Simulation summary

| Compound | Method | BEEF-vdW hydrogen adsorption energy E_ads [eV] | BEEF-vdW-computed energy of adsorption for CO [eV] | BEEF-vdW adsorption energy of H relative to that of CO [eV] |
|---|---|---|---|---|
| famatinite-type Cu₃AsSe₄(102) slab | BEEF-vdW, on RPBE's structures | -0.19 | -0.55 | 0.36 |